DFT results

Q: What does r2SCAN meta-GGA give for C on Si's site next to interstitial O in β-Si3N4 in P63/m (charge -2)?
A: The Bader charge of N (mean over 2 atoms 1.5 Å from the defect's centre) is -1.85 e, the Bader charge of N (one atom 2.2 Å from the defect's centre) is -2.19 e, the Bader charge of Si (mean over 2 atoms 2.7 Å from the defect's centre) is 3.07 e, the Bader charge of Si (one atom 2.8 Å from the defect's centre) is 3.08 e, the Bader charge of N (one atom 2.8 Å from the defect's centre) is -2.29 e and the Bader charge of Si (one atom 2.9 Å from the defect's centre) is 3.07 e.